crystal & case & functional & remark & In 3d binding energy relative to the average for indium in the defect-free film [eV] \\
\hline
am-InGaZnO$_4$ & In atom (with a share of the trapped electrons; neighbours O at 2.08, 2.13 and 2.15 Å; nearest metal Ga at 2.66 Å; 4.68 Å from the defect) at interstitial H (charge -1; as a hydroxyl; nearest metals Zn at 2.4 Å, Zn at 2.4 Å, Zn at 2.5 Å, In at 2.7 Å and Ga at 2.8 Å) & r2SCAN ΔSCF & not checked against measurements; a learned potential made the glass; metals trap two of the electrons, and in HSE06 such forms are almost never as stable as charge +1; includes a lasting rearrangement of the glass; without the cell's charged background, about 0.2 eV higher per unit of positive charge & -0.24 \\